{"formula": "V₄C₃S₂", "sg": "P3̄m1", "case": "compare: mixture", "xc": "DFT-PBEsol", "volume V from the PBE functional revised for solids (PBEsol) [Å3/atom]": 11.45, "E_f (PBEsol) [eV atom⁻¹]": -0.689}
{"formula": "CoMn₂V₃O₈", "sg": "R3̄m", "xc": "DFT-r2SCAN", "bulk modulus B0 [GPa]": 176}